First-principles data

compound; system; functional; remark; result
indium gallium oxide (amorphous, 1 In per 5 Ga); "Ga atom (bonded to 5 O; to 4 O without the defect; 2.64 Å from the defect) at interstitial H (charge -1; as a hydroxyl; nearest metals Ga at 2.4 Å, In at 2.6 Å, Ga at 2.6 Å, Ga at 2.9 Å and In at 3.2 Å)"; r2SCAN; "such values missed their lab check; a learned potential made the glass; metals trap two of the electrons, and in HSE06 such forms are almost never as stable as charge +1; includes a lasting rearrangement of the glass"; "quadrupole coupling C_Q of ⁷¹Ga 13.1 MHz; field-gradient asymmetry η 0.70"
gallium zinc oxide (amorphous, 5 Ga per 1 Zn); "Ga atom (bonded to 5 O; to 4 O without the defect; 2.90 Å from the defect) at interstitial H (charge -1; as a hydroxyl; nearest metals Zn at 2.2 Å, Ga at 2.6 Å, Ga at 2.7 Å, Ga at 2.8 Å and Ga at 2.9 Å)"; HSE06 on r²SCAN geometries; "such values missed their lab check; a learned potential made the glass; metals trap two of the electrons; includes a lasting rearrangement of the glass; the sign means little, as η is near 1"; quadrupole coupling C_Q of ⁷¹Ga 13.2 MHz